- tetragonal CaCdO2 (space group I41/amd), O-site vacancy: the study of a defect (r2SCAN, against HSE06's band edges) E_form (mid-gap Fermi level, growth conditions favoring the defect) 0.93 eV